GGA-PBEsol run on KAlSiO4 (space group P31c), -1% biaxial strain in the (0001) plane finished: harmonic mean of the directional hole effective masses = 1.871 m_0, energy difference ΔE with respect to the unstrained lattice = 1.261 meV per atom, mean in-plane stress σ∥ (positive = tensile) = -1.216 GPa
PBEsol+U run on R-phase FeBiO3, at 5 GPa (remark: doubtful) finished: harmonic mean of the directional hole effective masses = 1.477 m_0
GGA-PBE run on Sn2GeSiO8 (space group #35) finished: harmonic mean of the directional hole effective masses = 1.635 m_0
PBE+D3(BJ) run on Ga4TeSe3 (space group P3m1), +1% uniaxial strain along [0001] finished: harmonic mean of the directional hole effective masses = 0.169 m_0
GGA-PBE run on Y2HfTiO7 (space group Cm), -3% biaxial strain in the (010) plane finished: harmonic mean of the directional hole effective masses = 1.424 m_0, energy difference ΔE with respect to the unstrained lattice = 14.67 meV per atom, mean in-plane stress σ∥ (positive = tensile) = -4.924 GPa
GGA-PBE run on SnS2 (space group #227), +1.5% biaxial strain in the (001) plane (remark: doubtful) finished: harmonic mean of the directional hole effective masses = 1.018 m_0
RPBE+D3 run on Sr3NCl3 (space group Pm-3m) finished: harmonic mean of the directional hole effective masses = 0.554 m_0
GGA-PBEsol run on ZrSc2PbO6 (space group #155) finished: harmonic mean of the directional hole effective masses = 2.948 m_0